Simulation summary

crystal; space group; system; functional; remark; DOS within ~0.2 eV of EF [states/eV per atom]
Zr₂HfCN₂(110) slab; I4mm, #107; 4.6 Å thin film; DFT-PBE; -; 0.400
TaSiC₂(112̄0) slab; P6₃mc, #186; 8.0 Å thin film; DFT-PBE; -; 0.329
Al₄CuPt(110) slab; Cmme, #67; 6.7 Å thin film; DFT-PBE; -; 0.474
Zn₂SrSi₂(010) slab; Imm2, #44; 4.4 Å thin film; DFT (LDA); doubtful; 0.567